Computed values

According to DFT-PBEsol, the fcc Cu Σ13 (510)[001] symmetric tilt grain boundary containing S (solute coverage of one atom per 0.98 nm²) (remark: the same calculation in r2SCAN missed its lab check) has a segregation energy from a substitutional site in bulk Cu (negative if bound) (most stable site) of -0.98 eV.